* W2Cr (space group Cmcm), (001) surface, 6.5 Å film: LDA (remark: doubtful: it includes the strain energy of another functional's geometry) surface energy 3.63 J m-2
* TaRu3B (space group Pm-3m), neutral Ta interstitial, 40-atom cell, from the pure elements: PBEsol formation enthalpy 4.99 eV
* Al1 Cl5 Y4 (space group C2/m), (0 1 0) slab, film thickness 7.5 Å: PBEsol density of states N(E) averaged over approximately EF ± 0.2 eV 0.577 states/eV per atom
* Pd14 Sc1 Zn1 (space group P4/mmm), neutral vacant Pd site (Va_Pd) (site 5 of 5), 32-atom host supercell, chemical potentials taken from the elemental phases: HSE06 (remark: doubtful: it includes the strain energy of another functional's geometry) formation enthalpy 1.29 eV